| Compound | Case | Theory | Remark | N↑ − N↓ at 1.6 Å separation | N↑ − N↓ at 1.8 Å separation |
|---|---|---|---|---|---|
| neutral Cs atom interacting with a neutral W atom in vacuum | lowest electronic state found, spin-unrestricted | scalar-relativistic Hartree-Fock | unlike r2SCAN's | 5 | 5 |